Calculated properties

calcium copper telluride Ca2Cu2Te3 [C2/m]
functional: r2SCAN
calculated density: 5.24 g cm⁻³
decomposition energy (negative if stable): 33 meV atom⁻¹
E_coh: 3.78 eV atom⁻¹
D(E_F): 0.01 per eV per atom

intermetallic Pt2MnIn [I4/mmm]
functional: r2SCAN
calculated density: 14.42 g cm⁻³
decomposition energy (negative if stable): 58 meV atom⁻¹
E_coh: 4.88 eV atom⁻¹
D(E_F): 0.30 per eV per atom

silver gallium aluminum oxide Ag2GaAlO4 [C2/c]
functional: r2SCAN
calculated density: 6.80 g cm⁻³
decomposition energy (negative if stable): 5 meV atom⁻¹
E_coh: 4.74 eV atom⁻¹

zinc iron oxide Zn3FeO4 [P4/mmm]
functional: r2SCAN+U
calculated density: 6.64 g cm⁻³
decomposition energy (negative if stable): 93 meV atom⁻¹

yttrium titanium silicide Y2Ti2Si3 [Pnma], spin polarisation off
functional: r2SCAN
calculated density: 4.45 g cm⁻³
E_coh: 5.31 eV atom⁻¹
D(E_F): 0.854 per eV per atom

lithium silver fluoride LiAg2F6 [P321]
functional: r2SCAN
calculated density: 4.94 g cm⁻³
decomposition energy (negative if stable): 34 meV atom⁻¹
E_coh: 3.07 eV atom⁻¹

intermetallic MnFeAl2 [P4/mmm], spin polarisation off
functional: r2SCAN
calculated density: 5.81 g cm⁻³
E_coh: 3.72 eV atom⁻¹
D(E_F): 1.558 per eV per atom

tungsten nitride W3N5 [P4/nmm]
functional: r2SCAN
calculated density: 9.77 g cm⁻³
decomposition energy (negative if stable): 233 meV atom⁻¹
E_coh: 6.28 eV atom⁻¹
D(E_F): 0.17 per eV per atom
lab value: W0.6N (alloy, δ_H^IV, P63): density = 10.63 g/cm³ (film, X-ray density from approximate composition)